Experimentally, Fe3O4 (magnetite, inverse spinel, Fd-3m) has a density of 5.18 g/cm³. With r2SCAN+U, we obtain for Fe3O4 (space group C2/m) a density of 5.02 g/cm³ and an energy above competing phases of 36 meV/atom.

Calculations on Sb3 Sc2 Si5 (space group No. 166) with r2SCAN+rVV10 yield a theoretical band gap of 0.00 eV.

Calculations on Sb1 Se7 Sn4 (space group No. 8) with rev-vdW-DF2 yield a volume of 27.2 Å³ per atom.

With the learned potential PET-MAD, at its own relaxed structure and not DFT's, we obtain for intermetallic ScRuSn (space group No. 139) a volume in a learned potential, at its own relaxed structure of 20.51 Å³ per atom, a formation energy in a learned potential, at its own relaxed structures of -0.617 eV per atom and an energy above rivals in a learned potential, at its own relaxed structures of -8 meV per atom.

Calculations on B1 Fe6 Si1 (10-1) (space group No. 11) with DFT (r2SCAN) yield a work function of 4.24 eV.

With DFT (r2SCAN), we obtain for manganese niobium oxide (MnNb11O12) (space group No. 139) a bulk modulus of 244 GPa.

With DFT (r2SCAN), we obtain for cesium beryllium vanadium sulfide (CsBeVS3) (space group No. 11) a formation energy of -1.31 eV per atom.

With r2SCAN+rVV10, we obtain for zirconium niobium molybdenum sulfide (ZrNbMoS5) (space group No. 1) a volume of 18.7 Å³ per atom.

Calculations on B2 Fe1 O6 V1 (space group No. 155) with r2SCAN+U yield a theoretical least direct gap of 1.36 eV.

With DFT (r2SCAN), we obtain for intermetallic Mn3Ni24Sn5 (space group No. 221) a volume of 12.1 Å³ per atom.

Calculations on tin niobium selenide (SnNbSe4) (space group No. 156) with r2SCAN+rVV10 yield a formation energy of -0.67 eV per atom.

With DFT (r2SCAN), we obtain for Y2ZnRuO6 (space group Pbcm) (remark: the magnetic order is undecided) a largest atomic moment of 1.17 μB, a magnetisation of 0.00 T and a lead of parallel spins over the best other order of 0.0 meV per magnetic atom.